DFT results

[PBEsol] (Al,Si):ZrO2, tetragonal P42/nmc, 12.5% Al plus 6.25% Si cation-site substitution with compensating vacancies on 3.12% of O sites, fully relaxed, single Zr26Al4Si2O62 SQS (remark: not checked against measurements): mean optical permittivity = 5.15
[LDA] tetragonal (P42/nmc) ZrO2 doped with 6.25 at.% Ti (cation basis), epitaxially strained to the (111) plane of the polar phase at 0% biaxial strain, in its own lowest-energy orientation, single Zr30Ti2O64 SQS (remark: not checked against measurements): mean optical permittivity = 5.65
[r2SCAN] tetragonal (P42/nmc) ZrO2 with Nb on 3.12% of the cation sites and N on 1.56% of the anion sites, stress-free, one quasi-random Zr31NbO63N cell (remark: not checked against measurements): mean optical permittivity = 5.16
[r2SCAN] Ge-doped monoclinic Hf0.5Zr0.5O2 (P21/c) with 18.8% of cation sites substituted, fully relaxed, single Hf13Zr13Ge6O64 SQS (remark: not checked against measurements; the monoclinic phase is strongly distorted): mean optical permittivity = 4.60
[r2SCAN] P21/c ZrO2 co-doped with 6.25% Sc on the cation sublattice and 3.12% F on the anion sublattice, fully relaxed, single Zr30Sc2O62F2 SQS (remark: not checked against measurements): mean optical permittivity = 4.77
[r²SCAN+rVV10] (Al, Ta) co-doped monoclinic ZrO2 (P21/c) with 6.25% Al and 6.25% Ta on the cation sites, fully relaxed, single Zr28Al2Ta2O64 SQS (remark: not checked against measurements): mean optical permittivity = 4.84
[r²SCAN+rVV10] Y/Nb co-doped tetragonal ZrO2 (P42/nmc) with 12.5% Y and 12.5% Nb on the cation sites, fully relaxed, single Zr24Y4Nb4O64 SQS (remark: not checked against measurements): mean optical permittivity = 5.07
[r2SCAN] monoclinic (P21/c) HfO2 with Ca on 9.38% of the cation sites and compensating vacancies on 4.69% of the O sites, stress-free, one quasi-random Hf29Ca3O61 cell (remark: not checked against measurements): mean optical permittivity = 4.35